DFT results

Compound, Symmetry, Case, Functional, Remark, Result
lone Al adatom on H/Si(111) with every first-layer Si atom bearing one H, -, -, transition-state theory on PBEsol with r²SCAN+rVV10's prefactor, "the same calculation in r2SCAN+rVV10 missed its lab check on barriers; the adatom is only metastable, as it can react with the surface; only a scale, as the barrier is under 3 kT", adatom hop rate per path along the easy diffusion direction at 250 °C 1.1e+11 s⁻¹; adatom hop rate per path along the easy diffusion direction at 400 °C 2.2e+11 s⁻¹
bare Ir(111), -, "C atom (bonded to F and 2 C, and to Ir of the surface; one of 2 alike) of intact adsorbed hexafluorobutadiene, coverage 0.98 per nm²", r²SCAN on r²SCAN+rVV10 geometries, -, "ground-state q_Bader(C) 0.52 e; Bader atomic charge q(C) in the core-hole final state, hole charge counted -0.34 e; change in adsorbate Bader electron population from the ground state to the core-hole state (overestimates electron transfer) 0.98"
"Cu native-oxide surrogate, Cu2O(100) with 5.6 bridging OH per square nanometer", -, "reaction O-H* + MoCl5 → O-MoCl4* + HCl at a full inhibitor layer of aniline (bound by aniline + OH* → C6H6N* + H2O; 4.2 per nm²), 1.43 nm² surface unit cell, gas-phase pressure of 10 Pa", transition-state theory on rev-vdW-DF2//r²SCAN+rVV10, "not checked against measurements; the adsorbed precursor is ionized, so this holds only at about one per cell; with estimated vibrations", "log10(r_net / s⁻¹) per site at 250 °C, competing reactions neglected -15.2; log10(r_net / s⁻¹) per site at 400 °C, competing reactions neglected -11.8; log10(r_net / s⁻¹) per site at 550 °C, competing reactions neglected -9.6"
"H atom transfer from adsorbed CH3C(CH)O to the Si-terminated NiSi2(111) surface, leaving CH2C(CH)O*", -, -, r²SCAN+rVV10//rev-vdW-DF2, the same calculation in rev-vdW-DF2 missed its lab check, activation energy (Ea) relative to the adsorbed reactant state 1.05 eV
"Al/Ta co-substituted rutile TiO2 (1 Al and 1 Ta per 8 f.u., each replacing one Ti)", -, "lowest-energy configuration found, (101) film epitaxially strained to IrO2, space group P1, ideal rutile axes, single domain at 0 K and constant strain", PBEsol, the same calculation in r2SCAN+rVV10 missed its lab check; for one orientation of the dopants; undoped rutile TiO2 comes out much too soft, average static permittivity ⟨εs⟩ 115; static relative permittivity along the film normal 128; εs along a 140; static κ along the b axis 104; c-axis static κ 102
monoclinic HfZrO4, Pc, "La_Zr center, polar orthorhombic phase, Hf and Zr in alternate (001) planes, charge 0, spin 1/2, about C1 symmetry, nucleus: O with 1 O at 2.08 Å, 2 Hf at 2.19 to 2.34 Å and 2 Zr at 2.21 to 2.27 Å, 2.08 Å from the atom with the most spin", r²SCAN on HSE06 geometries, "a lower, rearranged state exists", ¹⁷O NQCC -5.96 MHz; spin density integrated over the atom's Voronoi cell 0.382 electrons
"NbCl5/m-HfO2(-111) adsorption system, fluorinated surface with 18.3 fluorine atoms/nm²", -, "undissociated, 0.76 molecules/nm²", r²SCAN+rVV10, "partly dissociated, with a bond stretched by over 18%; the surface is metastable, as it has a lower form; a bond of the surface opens", minimum Cl-Hf distance between adsorbate Cl and surface Hf 2.43 Å; minimum Nb-F distance between adsorbate Nb and surface F 2.08 Å; maximum change in Nb–Cl bond length upon adsorption 0.571 Å
quartz (SiO2), P3_221, "Fe_Si center, global-minimum configuration found for each charge state", HSEsol, the supercell may bias an open shell's anisotropy; not checked against measurements, "linear strain dependence of the formation energy under in-plane biaxial tension on (001), defect charge +1, Fermi level pinned at the valence band edge 21 meV/%; strain derivative of the defect formation energy for uniaxial stress along [100] (tensile strain positive), charge state +1, EF at the VBM, minimum over defect orientations 7 meV/%; max. dE_f/dε over orientations (uniaxial stress ∥ [100], tensile ε > 0, q = +1, EF = E_VBM) 14 meV/%"
amorphous In-Zn oxide (In:Zn = 1:3), -, "O atom (bonded to 1 In and 3 Zn; 3.79 Å from the defect) at an O vacancy (charge +2; the missing O was bonded to 2 In and 2 Zn; nearest metals In at 1.6 Å, Zn at 2.8 Å, In at 2.8 Å, Zn at 3.2 Å and Zn at 3.2 Å)", r2SCAN, such values missed their lab check; a learned potential made the glass; includes a lasting rearrangement of the glass, C_Q(¹⁷O) -1.67 MHz; asymmetry parameter of the nuclear quadrupole interaction 0.52
amorphous Ga-Zn oxide (Ga:Zn = 1:2), -, "Zn atom (bonded to 4 O at 1.90 to 2.15 Å), defect-free, quenched sample 2", r²SCAN with semicore states, such values missed their lab check; a learned potential made the glass, C_Q (e²qQ/h) of ⁶⁷Zn 28.1 MHz
the gas-phase protolysis AlCl3 + CH3CH(CH3)OH → Al(CH3CH(CH3)O)Cl2 + HCl, -, -, PBE0-D3(BJ)//ωB97X-D3(BJ), -, 298 K reaction enthalpy 16.0 kJ mol⁻¹
the reaction Ru(acac)2(CO)2* → Ru(CH3C(O)CC(CH3)O)(acac)(CO)2* + H* on Al-terminated RuAl(100), -, acac: acetylacetonate, rev-vdW-DF2, this method puts whole depositions too far uphill; a bond is so stretched that an adsorbate may be little more than its pieces, reaction energy for separately adsorbed reactants and products -0.75 eV